When a Ga atom (bonded to 4 O; 3.36 Å from the defect) at an O vacancy (charge +2; the missing O was bonded to 2 Ga; nearest metals Ga at 2.7 Å, Ga at 2.7 Å, Ga at 2.9 Å, Ga at 2.9 Å and Ga at 3.4 Å) in amorphous In-Ga-O with In:Ga = 1:5 is calculated with DFT (r2SCAN) (remark: not checked against measurements; a learned potential made the glass; includes a lasting rearrangement of the glass; without the cell's charged background, about 0.2 eV higher per unit of positive charge; with the core hole its sign may differ), the Ga 1s BE shift (initial state only) vs. mean Ga BE of the defect-free film is -0.17 eV and the initial-state ΔBE(Ga 1s) vs. the same atom without the defect is -0.24 eV. We ran ωB97M-V/SMD//B3LYP-D4 with no outer waters on aqueous [Ce(C2H3O2)2(OH)(H2O)3] (distorted dodecahedral, doublet, ligand bound by 4 carboxyl O; ligand, in any protonation state: acetate) and found that its IAO net charge q(Ce) is 1.37 e, its mean intrinsic atomic orbital charge per acetate ligand is -0.64 e, its intrinsic atomic orbital (IAO) charge of the hydroxo ligand is -0.54 e, its average intrinsic atomic orbital (IAO) charge per coordinated water molecule is 0.15 e, its q_IAO(most positive H) is 0.427 e and its net spin population (α − β) on Ce is 1.01. When the B_Ga–V_Ga center in zinc-blende GaAs (F-43m, No. 216) (charge 0, spin 3/2, about Cs symmetry, nucleus: As with 4 Ga at 2.45 to 2.47 Å, 8.35 Å from the atom with the most spin) is calculated with r2SCAN on HSE06 geometries (remark: the ground state is unsure; the isotropic part lacks core polarization; in a test radical the isotropic part was over 25% off the all-electron value), the A_iso(⁷⁵As) is 11.2 MHz and the b(⁷⁵As) (anisotropic hf term, A∥ = a + 2b) is 5.50 MHz. We ran HSE06 on r2SCAN geometries on the In vacancy at the P core of the perfect 60° dislocation in InP (F-43m) (Burgers vector 1/2⟨110⟩, line along ⟨110⟩, glide plane (111), core structure: glide set, with a 5/7 ring and a single period, one defect per 16.7 Å of line) (remark: the same calculation in r2SCAN missed its lab check in Si; the core shifts or is rebuilt, so it depends on the defects' spacing; includes the potential of a charged line, which depends on the cell; a neighbour fills the vacancy at the core or in the bulk) and found that its binding energy to the dislocation in charge state +1 (positive = attractive) is 2.01 eV. When an In atom (bonded to 5 O at 2.00 to 2.36 Å) in amorphous phase of In-Ga-Zn-O with 2:1:1 cation stoichiometry (sample 8, generated by quenching, no defect introduced) is calculated with LAK on r2SCAN geometries (remark: such values missed their lab check, which had only other elements; a learned potential made the glass), the C_Q (e²qQ/h) of ¹¹⁵In is -219 MHz. When Fe_i in c-BN (charge state +1, 1 unpaired electron) is calculated with DFT (r2SCAN) (remark: rough, as an atom is too loosely held to be harmonic), the Fe–B bond-stretching force constant (2 nearest B neighbours) is 18.9 eV/Å², the k_stretch(Fe–B) for the 3rd nearest B is 17.2 eV/Å², the k_stretch(Fe–B) for the 4th nearest B is 16.0 eV/Å², the Fe–N bond-stretching force constant (2 nearest N neighbours) is 18.6 eV/Å², the k_stretch(Fe–N) for the 3rd nearest N is 15.6 eV/Å² and the k_stretch(Fe–N) for the 4th nearest N is 12.3 eV/Å². We ran r2SCAN + T-matrix and Boltzmann transport on Au_i in wurtzite AlN (charge +1, defect conc. 1E20 cm-3, w/o free-carrier scattering) (remark: this method missed its lab check on dopants that give free carriers; the defect's scattering is probably a little low; rough, as an atom is too loosely held to be harmonic) and found that its phonon thermal conductivity normal to the c-axis at 300 K is 84.0 W/m·K and its κL ∥ c at 300 K is 88.8 W/m·K. When the reaction Co(tmeda)Cl2(g) + 4/21 O3(g) → Co(s) + 6/7 tmeda(g) + 2/7 HCN(g) + 4/7 CO(g) + 2 HCl(g) (tmeda: tetramethylethylenediamine) is calculated with RPBE//rev-vdW-DF2 (remark: this method missed its lab check, putting depositions too far uphill), the electronic energy of reaction is 0.31 eV, the reaction free energy at 200 °C with each gas at 1 bar is -1.76 eV, the reaction free energy at 300 °C with each gas at 1 bar is -2.12 eV and the reaction free energy at 400 °C with each gas at 1 bar is -2.48 eV. When an O atom (bonded to 1 Ga and 2 Zn; 2.74 Å from the defect) at an O vacancy holding one H (charge -1; as H on metal; the missing O was bonded to 2 Ga and 2 Zn; nearest metals Ga at 1.7 Å, Zn at 2.1 Å, Ga at 2.3 Å, Zn at 2.4 Å and Zn at 2.8 Å) in amorphous Ga-Zn-O with Ga:Zn = 1:1 is calculated with HSE06 on r2SCAN geometries (remark: such values missed their lab check; a learned potential made the glass; it may ionize in a larger cell; metals trap two of the electrons), the ¹⁷O quadrupole coupling constant (C_Q) is 4.67 MHz. When the etch step (*Si)2SiBr2 + H(g) → (*Si)SiHBr2 + *Si• (H• breaking the Si-Si back bond; once the site has reacted with 1 Br2) on Si(100)-(2×1), with one Br on each dimer atom (1.18 nm² cell) is calculated with r2SCAN+rVV10 (remark: not checked against measurements; includes the strain of a crowded layer; one ligand starts as a bridge to another atom; other bonds change too), the reaction energy relative to the separated reactants, at the most favorable site found is -2.34 eV. We ran RPBE//rev-vdW-DF2 on SiN(CH3)2 adsorbed on the Ru/Si-terminated (110) facet of RuSi with CsCl-type structure at an C precoverage of 6.2 per nm² (cell cross-section 0.97 nm^2) (remark: the same calculation in rev-vdW-DF2 missed its lab check on clean surfaces; the surface itself rearranges; the layer rearranges into a higher form than its reference, and a lower one may exist; an adsorbed state may be short-lived; may include a further rebuilding of the surface) and found that its energy of formation from CH4(g), NH3(g), SiH4(g) and H2(g) is 2.33 eV and its change in adsorption energy relative to the clean surface (positive = weaker binding) is 0.94 eV. We ran r2SCAN on HSE06 geometries on the F_O–Mg_Ga center in beta-Ga2O3 (charge +1, spin 1/2, on the O site with 3 Ga at a mean 1.91 Å and the Ga site with 6 O at a mean 2.00 Å, about C1 symmetry, nucleus: O with 2 Ga at 1.82 Å and 1 Mg at 1.96 Å, 2.84 Å from the atom with the most spin) and found that its electric quadrupole interaction constant eQV_zz/h of O-17 is 4.94 MHz and its spin-up minus spin-down electron count in the atom's Voronoi cell is 0.060 electrons. When the reaction MoO2I2(g) + SiHCl3(g) → MoO2(SiCl3)I(g) + HI(g) is calculated with PBE0-D3(BJ)//ωB97X-D3(BJ) (remark: not checked against measurements; a species has a lower, rearranged form), the ΔHr(T = 298 K) is 113.6 kJ mol⁻¹. When the OH⁻-induced splitting of the Si–Si linkage in SiHF2-SiH3 (a molecular model of silicon) in water with N(CH3)4⁺ present (reactants plus 3 explicit H2O, preformed etchant complex conc. 1 M, associative mechanism) is calculated with PBE0-D3(BJ)/SMD//B3LYP-D4 (remark: this method missed its lab check), the Gibbs free energy of activation ΔG‡ at 25 °C for the greatest climb from the reactants or any previously reached minimum is 52.4 kJ mol⁻¹ and the log₁₀(k_TST/s⁻¹) per bond (25 °C, [preassociated etchant] = 1 M) is 3.6. We ran hybrid DFT (HSE06) on Pt on Al's site in α-Al2O3 (R-3c) (charge -2, spin 1/2, about C1 symmetry, nucleus: O with 3 Al at 1.78 to 1.88 Å, 2.54 Å from the atom with the most spin) (remark: this charge is never the stable one) and found that its atomic p spin population ρp (PAW sphere) is 0.034 electrons. When K_i in 3C-SiC (F-43m, No. 216) (ground-state configuration along the migration path) is calculated with hybrid DFT (HSE06) (remark: not checked against measurements), the relaxation volume (charge state +1, electron reservoir at the VBM) is 19.5 Å^3 and the trace of the relaxation volume tensor for q = +1, EF at the CBM is 19.1 Å^3. We ran DD-PBE0 on HSE06 geometries on Fe_La in hexagonal La2O3 (P-3m1, No. 164) (charge +2, spin 7/2, about Cs symmetry, nucleus: O with 1 Fe at 1.91 Å and 3 La at 2.48 to 2.62 Å, 1.91 Å from the atom with the most spin, mean of 2 alike) and found that its ¹⁷O A_iso is -6.93 MHz, its uniaxial hyperfine constant b of the oxygen-17 nucleus (A∥ = a + 2b) is -0.95 MHz, its electric quadrupole interaction constant eQV_zz/h of O-17 is -1.77 MHz and its spin-up minus spin-down electron count in the atom's Voronoi cell is 0.195 electrons. When interstitial Pd in In4AsP3 (P-43m) (an ordered alloy) is calculated with r2SCAN+rVV10 (remark: the spin is unsure; a lower state may be missing), the unpaired-spin count for q = +1 is 1, the unpaired-spin count for q = 0 is 0.0 and the on-site magnetic moment of Pd in the +1 charge state, integrated over the PAW sphere is 0.25 Bohr magnetons. We ran G0W0@ωB97X-D3(BJ)//ωB97X-D3(BJ) on gaseous SiMe(NMe2)2 (name: bis(dimethylamido)(methyl)silicon) (remark: not checked against measurements) and found that its vertical ionization energy from occupied level 1 (counted from the HOMO, degenerate levels as one) is 6.8 eV, its vertical ionization energy from occupied level 2 (counted from the HOMO, degenerate levels as one) is 8.3 eV, its vertical ionization energy from occupied level 3 (counted from the HOMO, degenerate levels as one) is 8.5 eV, its vertical ionization energy from occupied level 4 (counted from the HOMO, degenerate levels as one) is 8.8 eV, its vertical ionization energy from occupied level 5 (counted from the HOMO, degenerate levels as one) is 9.5 eV and its vertical ionization energy from occupied level 6 (counted from the HOMO, degenerate levels as one) is 11.4 eV. We ran DFT (PBEsol) on P migration along the Σ9 (221)[1-10] symmetrical tilt grain boundary in fcc Rh (remark: the same calculation in r2SCAN missed its lab check) and found that its substitutional phosphorus energy relative to the most stable phosphorus state there is 0.46 eV, its relative energy of the substitutional P–vacancy pair on Rh sites, referenced to the most stable P state there is 1.56 eV and its energy of the P interstitial/interstitialcy relative to the lowest-energy P configuration there is 0.00 eV. We ran r2SCAN+rVV10 on rescaled PBEsol geometries on adsorbed S* on the (0001) facet of Ru (P6_3/mmc, No. 194) (unreconstructed, B-type step (close-packed, triangular microfacet) on the vicinal (01-19) surface, mean terrace width 10.5 Å, alternating A and B steps, one S per 8.1 Å of step edge) (remark: this method missed its lab check) and found that its terrace-to-step segregation energy (lowest-energy site on each, positive for enrichment at steps) is 0.07 eV, its shift in step-edge energy per unit length for terrace-to-step transfer of sulfur is -8 meV/Å, its base-10 logarithm of the occupation of the most favourable step site relative to the most favourable terrace site (dilute Boltzmann approximation, 25 °C) is 1.1, its base-10 logarithm of the occupation of the most favourable step site relative to the most favourable terrace site (dilute Boltzmann approximation, 200 °C) is 0.7 and its base-10 logarithm of the occupation of the most favourable step site relative to the most favourable terrace site (dilute Boltzmann approximation, 400 °C) is 0.5. We ran r2SCAN+rVV10//rev-vdW-DF2 on the Ir(CH2CHCHCH2)* + O* → Ir(CH2CHCHCH)* + OH* step on the (100) surface of Ir (remark: this method puts whole depositions too far uphill) and found that its ΔE of reaction with adsorbates at infinite separation is -0.22 eV. We ran RPBE//rev-vdW-DF2 on H2 adsorbed on Al/Rh-terminated RhAl(110) precovered with 15.8 Al per nm² (1.01 nm² cell) (remark: the same calculation in rev-vdW-DF2 missed its lab check on clean surfaces; it may split as it lands; it binds differently on the clean surface) and found that its change in adsorption energy relative to the clean surface (positive = weaker binding) is 0.32 eV. When the recoil ejection of GeBr from the surface of bromine-modified germanium (100) (starting surface: clean, p(2×2) asymmetric dimers, amount added: 6.3 atoms/nm²) (one run with GeBr recoiling as a unit at an initial 7.012 eV along the outward normal, bound to the surface by 3 Ge–Ge bonds, its Ge starting 2.18 Å below the uppermost atom, 1.28 nm² supercell at 0 K) is calculated with r2SCAN molecular dynamics, the magnetic moment summed over the atomic spheres of the GeBr at 190.74 fs is 0.00 Bohr magnetons, the magnetic moment summed over the atomic spheres of the GeBr at 240.33 fs is 0.29 Bohr magnetons and the magnetic moment summed over the atomic spheres of the GeBr at 295.15 fs is 0.25 Bohr magnetons. We ran rev-vdW-DF2 on atomic H adsorbed on Mo(110) precovered with 1.1 PhMe per nm² (1.75 nm² cell) and found that its minimum adsorbate–surface H–Mo distance is 1.94 Å. When the gas-phase dissociation NbCl4(OSiMe3) → NbCl4 + OSiMe3 is calculated with ωB97M-V//ωB97X-D3(BJ) (remark: not checked against measurements), the bond dissociation energy at 0 K is 3.96 eV. We ran PBEsol ΔSCF on r2SCAN+rVV10 geometries on a C atom (in C6H18N3V; bonded to 3 H and N; one of 6 alike) of the adsorbed product of the step O-H* + V(NMe2)4 → O-V(NMe2)3* + HNMe2 on α-cristobalite SiO2(101) with 4.9 single silanols per nm² (coverage 0.61 per nm²) (remark: its lab check passed, but had no case like this; the product may have lower forms) and found that its C 1s core-level binding energy (CLBE, from the surface's pre-adsorption vacuum level, aligned to one measured peak) is 290.90 eV. We ran HSE06 (relaxed in HSE06) on the interstitial O2 molecule in In2O3 (amorphous) (remark: a learned potential made the glass; not checked against measurements; it may sooner change its charge at most sites; a lower hop is often missed; one hop doesn't show how mobile it is; the sites that gave a value needn't be typical) and found that its O2 migration barrier standard deviation (lowest single hop per site, over sites next to voids, defect charge 0) is 1.09 eV. We ran HSE06 on r2SCAN geometries on an O atom (bonded to 1 Ga and 2 Zn; 2.85 Å from the defect) at an O vacancy holding one H (charge +1; as H on metal; the missing O was bonded to 1 Ga and 3 Zn; nearest metals Ga at 1.8 Å, Zn at 2.3 Å, Zn at 2.4 Å, Zn at 2.5 Å and Zn at 3.6 Å) in amorphous Ga-Zn-O with Ga:Zn = 1:2 (remark: such values missed their lab check; a learned potential made the glass) and found that its ¹⁷O quadrupole coupling constant (C_Q) is -4.55 MHz. We ran HSE06 on r2SCAN geometries on an O atom (bonded to 2 Ga and 1 Zn; 3.19 Å from the defect) at an O vacancy (charge +2; the missing O was bonded to 2 Ga and 1 Zn; nearest metals Ga at 1.9 Å, Ga at 2.0 Å, Zn at 2.0 Å, Zn at 3.2 Å and Ga at 3.3 Å) in amorphous Ga-Zn-O with Ga:Zn = 2:1 (remark: such values missed their lab check; a learned potential made the glass; includes a lasting rearrangement of the glass) and found that its ¹⁷O quadrupole coupling constant (C_Q) is 5.10 MHz. We ran RPBE//rev-vdW-DF2 on an adlayer of cod on Al/Cu-terminated θ-CuAl2(101) (1.41 nm² cell, cod: 1,5-cyclooctadiene) (remark: not checked against measurements; the surface itself rearranges; a forced packing, past saturation) and found that its average chemisorption or physisorption energy per adsorbate at 5.0 per nm², negative if bound is 4.21 eV. When an O atom (bonded to 3 Ta of the surface; one of 3 alike) of reacted O3 (split into 3 × O (on Ta)) on pristine Ta(110) (0.81 nm⁻² coverage) is calculated with RPBE ΔSCF on r2SCAN+rVV10 geometries (remark: other products may be lower), the O 1s core-level binding energy (CLBE, Fermi-level reference, aligned to one measured peak) is 530.57 eV.